Simulation summary

Q: What does r2SCAN on HSE06 geometries give for a Mg–B defect pair (MgSi–BSi) in 4H-SiC (4H polytype, charge -1, spin 1, on the quasi-cubic site of Si and the quasi-cubic site of Si, about C1 symmetry, nucleus: Si with 4 C at 1.87 to 1.91 Å, 1.89 Å from the atom with the most spin) (remark: the ground state is unsure; the isotropic part lacks core polarization)?
A: The isotropic HFCC of ²⁹Si is 14.7 MHz and the anisotropic HF interaction constant b for ²⁹Si (defined by A∥ = a + 2b) is -0.47 MHz.